DFT results

1. a single Ir adatom on Ir(111) with Ni in a quarter of its top layer: DFT-PBEsol (remark: the added element's arrangement is assumed) distance to the nearest Ir atom (at its lowest site) 2.42 Å, height above the clean surface's outermost atom (at its lowest site) 1.76 Å, Bader charge (at its lowest site) -0.10 e, magnitude of its Hirshfeld spin moment (at its lowest site) 0.00 μB